Simulation summary

Within r2SCAN+SOC, SnGeSi₃ (R3m) is found to have a density of states N(E) averaged over approximately EF ± 0.4 eV of 0.038 states/eV per atom.
Within DFT (PBEsol), Zn_Ga in GaHf₂Sb₃ (P4̄m2) (on 1 of 4 sublattice sites) is found to have a length of lattice vector a of 3.880 Å, a c-axis lattice parameter of 8.572 Å, a mean distance between the dopant and its 8 nearest neighbours of 2.852 Å and a volume change per atom of -0.115 %.
Mo₃RbTe₃ (P6₃/m) was studied in DFT (PBE), where its calculated energy of the lowest unoccupied state relative to the highest occupied state equals 0.000 eV.
Within PBE+D3(BJ), the (11-20) surface of In3Ga2P2As3 (R3m) (8.4 Å film) is found to have an electron affinity χ of 3.8 eV.
PdNiSi2 (Pmm2) was studied in r2SCAN meta-GGA, where its density of states N(E) averaged over approximately EF ± 0.4 eV equals 0.275 states/eV per atom.
Within DFT-LDA, an ultrathin sheet of W₄SeS₇ (remark: doubtful) is found to have an electron affinity χ of 4.1 eV.
Within WC, the Al₃NPAs (112̄0) surface (P3m1) (3.7 Å thick) is found to have an IP of 5.4 eV.
Within DFT (PBE), the beta-FeB (001) surface (6.0 Å thick) is found to have a magnetic moment of 0.9 μB/atom.
Within DFT (PBEsol), Hf₄SnZrO₁₂ (I222) is found to have an electron band mass of 0.92 m₀.
the TiZrGe₂Si₂ (100) surface (C2) (6.6 Å thick) was studied in rSCAN, where its vacuum work function equals 4.2 eV.
Within DFT (PBEsol), the (001) surface of ScLuO3 (C2/m) (5.9 Å film) is found to have an electron affinity χ of 2.3 eV.
A neutral Al vacancy (site 1 of 3) in Al3B5N8 (Cm) (32-atom cell) was studied in r2SCAN meta-GGA (remark: doubtful: the moment doesn't fit the electron count, so bands are partly filled on this k-mesh), where its net μ_spin per cell equals 1.448 μB and its maximum atom-resolved spin moment equals 0.484 μB.
Within TPSS, neutral Va_N (next to 3 Ti and 3 V) in VTiZrN₃ (P3m1) (vs. pure elements, 24 atoms/cell) (remark: doubtful: it includes the strain energy of another functional's geometry) is found to have a ΔEf of 1.8 eV.
Within r2SCAN+rVV10, the (101) surface of Ti4NbRu5 (P4/m) (8.4 Å film) is found to have a vacuum work function of 3.8 eV.
Fe2VN3 (P3m1) was studied in DFT (PBEsol), where its density of states N(E) averaged over approximately EF ± 0.4 eV equals 0.710 states/eV per atom, its spin polarisation in the vicinity of the Fermi level equals 11.09 % and its maximum atom-resolved spin moment equals 0.325 μB.
Within DFT (PBE), the ZrHfO₄ (010) surface (P2₁/m) (7.1 Å thick) is found to have an electron affinity χ of 2.3 eV.
Si₂GeC (P4̄m2) was studied in DFT (PBE), where its bulk modulus B equals 114 GPa.
Pb substituting for In in wurtzite InN (P63mc) (25% Pb) was studied in HSE06 hybrid DFT (remark: doubtful), where its net μ_spin per cell equals 0.120 μB and its maximum atom-resolved spin moment equals 0.042 μB.
Within DFT (PBE), a neutral C interstitial in Ge (Ia-3) (32-atom cell, from the pure elements) (remark: doubtful: it includes the strain energy of another functional's geometry) is found to have a ΔEf of 3.2 eV.
Within PBE+D3(BJ), an ultrathin sheet of TiHf₂S₆ (C2/m) (1L nanosheet) is found to have an electron band mass of 0.53 m₀.
Within DFT (PBE), Sb_V in MnB₂VO₆ (R3̄) (on 1 of 4 sublattice sites) is found to have a net μ_spin per cell of 24 μB and a maximum atom-resolved spin moment of 4.086 μB.
Within DFT (PBE), neutral v_Ti in AlNbTiC (P3̄m1) (32-atom simulation cell) is found to have a density of states N(E) averaged over approximately EF ± 0.4 eV of 0.523 states/eV per atom.
Within PBE+D3(BJ), HfZrSn2S8 (Pm) is found to have a mean spacing of neighbouring layers of 5.802 Å.
Sn₂GeSi₃N₈ (Pm) was studied in DFT (PBEsol) (remark: doubtful), where its harmonic average of the effective mass of holes over crystal directions equals 1.696 m₀.